Computed values

Sr$_2$Pd$_2$Cd (Immm, no. 71) | linear response in PBEsol | electron-phonon coupling constant λ: 0.20
SrRu2As2 (I4/mmm) | linear response in PBEsol | electron-phonon coupling constant λ: 0.42
VGa$_3$ (I4/mmm, no. 139) | linear response in PBEsol | electron-phonon coupling constant λ: 0.07
CaCoSi (P4/nmm) | linear response in PBEsol | electron-phonon coupling constant λ: 0.34
PdIn2Te3 (R-3m) | linear response in PBEsol | electron-phonon coupling constant λ: 0.70
Na$_2$PdH$_5$ (P4/mmm, no. 123) | linear response in r²SCAN | electron-phonon coupling constant λ: 0.21
TaNbC2 (R-3m) | linear response in PBEsol | electron-phonon coupling constant λ: 0.75
Sr$_2$Cu$_2$Ga (P-3m1, no. 164) | linear response in PBEsol | electron-phonon coupling constant λ: 0.32